When LaPd₂Ge (space group #62) is calculated with r²SCAN, the nearest neighbours (Pd–Ge) is 2.57 Å and the nearest neighbours (La–Pd) is 3.05 Å. When Sr₅V₃O₁₂(O₂) (space group #176) is calculated with r²SCAN, the nearest neighbours (O–O) is 1.32 Å, the nearest neighbours (V–O) is 1.70 Å and the nearest neighbours (Sr–O) is 2.49 Å. When Ba2SiSe2S2 (space group P21/m) is calculated with r²SCAN+rVV10, the nearest neighbours (Si–S) is 2.11 Å, the nearest neighbours (Si–Se) is 2.28 Å and the nearest neighbours (Ba–S) is 3.19 Å. When YNiO₃ (yttrium nickelate) (space group #62) is calculated with r²SCAN, the nearest neighbours (Ni–O) is 1.92 Å and the nearest neighbours (Y–O) is 2.24 Å. When Cu₃VSe₂S₂ (space group #35) is calculated with r²SCAN, the nearest neighbours (V–S) is 2.21 Å, the nearest neighbours (Cu–S) is 2.27 Å and the nearest neighbours (V–Se) is 2.34 Å. We ran r²SCAN on CrSiAsO (space group #129) and found that its nearest neighbours (Cr–O) is 2.04 Å and its nearest neighbours (Si–As) is 2.46 Å. We ran r²SCAN+U on Sr₄V₄O₁₁ (space group #6) and found that its nearest neighbours (V–O) is 1.81 Å and its nearest neighbours (Sr–O) is 2.55 Å. We ran r²SCAN on HfMoP (space group #189) and found that its nearest neighbours (Mo–P) is 2.44 Å and its nearest neighbours (Hf–P) is 2.71 Å. We ran r²SCAN on BaZn₂Si₂O₇ (space group #63) and found that its nearest neighbours (Si–O) is 1.61 Å, its nearest neighbours (Zn–O) is 1.94 Å and its nearest neighbours (Ba–O) is 2.66 Å. When Y₆Al₂SiS₁₄ (space group #143) is calculated with r²SCAN, the nearest neighbours (Si–S) is 2.12 Å, the nearest neighbours (Al–S) is 2.21 Å and the nearest neighbours (Y–S) is 2.69 Å. We ran r²SCAN+rVV10 on Tl3SbS3 (space group R3m) and found that its nearest neighbours (Sb–S) is 2.44 Å and its nearest neighbours (Tl–S) is 3.02 Å. We ran r²SCAN on Nb5Al2C3 (space group R-3m) and found that its nearest neighbours (Nb–C) is 2.18 Å and its nearest neighbours (Nb–Al) is 2.87 Å. When SnV₄O₁₂ (space group #5) is calculated with r²SCAN, the nearest neighbours (V–O) is 1.58 Å and the nearest neighbours (Sn–O) is 2.02 Å. We ran r²SCAN on Na₃Ca₂TaO₆ (space group #70) and found that its nearest neighbours (Ta–O) is 2.01 Å, its nearest neighbours (Ca–O) is 2.31 Å and its nearest neighbours (Na–O) is 2.36 Å. When AuAlTe₂ (space group #72) is calculated with r²SCAN+rVV10, the nearest neighbours (Au–Te) is 2.60 Å and the nearest neighbours (Al–Te) is 2.65 Å. We ran r²SCAN on Mg₃WO₆ (space group #148) and found that its nearest neighbours (W–O) is 1.91 Å and its nearest neighbours (Mg–O) is 2.01 Å.